Computed values

When the (2-11) surface of CrV3Se6 in P-1 (ending in 3 Se over CrV3) is calculated with r²SCAN, the electron work function is 5.21 eV.
When the (10-10) surface of Au3In2 in P-3m1 (ending in half a plane of Au over AuIn) is calculated with r²SCAN, the electron work function is 4.45 eV.